Simulation summary

Within HSE, LaYGa2O6 (space group R32) (remark: doubtful: the cell and its end members may not have kept one structure) is found to have an enthalpy of mixing ΔH_mix from the R-3c end members LaGaO3 and YGaO3 of 11.65 meV atom⁻¹.